- rhombohedral cesium chromium selenide CsCrSe2(11-20) slab [R-3m, no. 166], 7.7 Å film: r2SCAN+rVV10 (remark: doubtful: it includes the strain energy of another functional's geometry) surface energy per unit area 0.52 J/m2
- tetragonal hafnium vanadium carbide Hf2VC3(110) slab [I4/mmm, no. 139], 4.5 Å film: SevenNet-0 (machine-learned potential) surface energy per unit area 1.30 J/m2